## hydroxylated wurtzite ZnO(0001), with 5.6 bridging OH per nm², surface Zn atom (bonded to 5 O; 1.2 Å below the adsorbate-free surface's top heavy atom; one of 2 alike) beside the adsorbed product of the step O-H* + O-InMe2* → (O)2InMe* + CH4 (earlier: InMe3 binds at O-H and loses Me as CH4), coverage 0.92 per nm²
r²SCAN ΔSCF on r²SCAN+rVV10 geometries results
remark: its lab check passed, but had no case like this; the slab has an unscreened polarization field; the slab's own field lowers the top's lines by roughly 0.2 eV against the substrate's; the product may have lower forms
Zn 2p3/2 binding energy shift relative to the substrate peak: -0.13 eV
initial-state contribution to the Zn 2p3/2 core-level shift relative to the substrate peak: -0.36 eV